First-principles data

vdW-DF-cx predicts that AlGaSc$_{2}$N$_{4}$ (space group P4/mmm, no. 123) has a heat of formation of -1.6 eV/atom.
PBEsol gives Ni$_{2}$PtFe (space group Pmm2, no. 25) a heat of formation of -0.1 eV/atom.
SCAN gives TiHfN$_{2}$ (space group P$\bar{6}$m2, no. 187) (remark: doubtful: it includes the strain energy of another functional's geometry) a heat of formation of -1.9 eV/atom.
LDA predicts that SnInMn$_{6}$C$_{2}$ (space group P4/mmm, no. 123) has a heat of formation of 0.0 eV/atom.
rev-vdW-DF2 gives Re2SSeTe2 (space group P3m1) a heat of formation of 0.0 eV/atom.
PBE gives In$_{2}$PSb (space group Pmn2$_{1}$, no. 31) a heat of formation of -0.1 eV/atom.
r2SCAN predicts that Al$_{4}$PAs$_{3}$ (space group P3m1, no. 156) (remark: doubtful: it includes the strain energy of another functional's geometry) has a heat of formation of -0.7 eV/atom.
PBE+U gives Ni$_{2}$RbCs$_{2}$F$_{7}$ (space group I4/mmm, no. 139) a heat of formation of -2.7 eV/atom.
PBE predicts that PbBPF$_{10}$ (space group P$\bar{6}$2m, no. 189) has a heat of formation of -2.6 eV/atom.
PET-OMat-S (machine-learned potential) gives ZnAgLa$_{2}$ (space group P4/mmm, no. 123) a heat of formation of -0.3 eV/atom.
rev-vdW-DF2 predicts that PtSbSe$_{3}$ (space group C2/m, no. 12) has a heat of formation of -0.2 eV/atom.
PBE predicts that Co$_{2}$LiNaO$_{4}$ (space group P2/m, no. 10) has a heat of formation of -1.4 eV/atom.
r2SCAN predicts that Ruddlesden-Popper Zr$_{2}$Ba$_{3}$S$_{7}$ (space group I4/mmm, no. 139) (remark: doubtful: it includes the strain energy of another functional's geometry) has a heat of formation of -2.2 eV/atom.
r2SCAN predicts that FeCoPt (space group P3m1) (remark: doubtful: it includes the strain energy of another functional's geometry) has a heat of formation of -0.1 eV/atom.
SevenNet-l3i5 (machine-learned potential) gives Co$_{3}$Zr$_{3}$GeSi$_{2}$ (space group P$\bar{6}$, no. 174) a heat of formation of -0.8 eV/atom.
PET-OMat-S (machine-learned potential) predicts that BiFeV (space group F$\bar{4}$3m, no. 216) has a heat of formation of 0.2 eV/atom.
PBE gives AlTi$_{6}$BSb (space group P$\bar{6}$, no. 174) a heat of formation of -0.5 eV/atom.
PBEsol+D3(BJ) gives GaHg$_{2}$AgS$_{4}$ (space group Pmn2$_{1}$, no. 31) (remark: doubtful: it includes the strain energy of another functional's geometry) a heat of formation of -0.4 eV/atom.
PET-OMat-S (machine-learned potential) predicts that Y2NiSi3 (space group P-6m2) has a heat of formation of -0.7 eV/atom.
r2SCAN predicts that Bi$_{3}$La (space group Pm$\bar{3}$m, no. 221) has a heat of formation of -0.6 eV/atom.
PBEsol predicts that Ti$_{2}$Sc$_{2}$S$_{7}$ (space group C2/m, no. 12) has a heat of formation of -1.5 eV/atom.
PBEsol gives TaScC$_{2}$ (space group P6$_{3}$/mmc, no. 194) a heat of formation of -0.6 eV/atom.
SevenNet-0 (machine-learned potential) gives Sc2In3GaN6 (space group P4mm) a heat of formation of -0.5 eV/atom.
PBEsol predicts that CuCr2O4 (space group Fd-3m) has a heat of formation of -1.7 eV/atom. When CuCr2O4 (I41/amd) is measured, the formation enthalpy is -1.9151 eV/atom (298 K).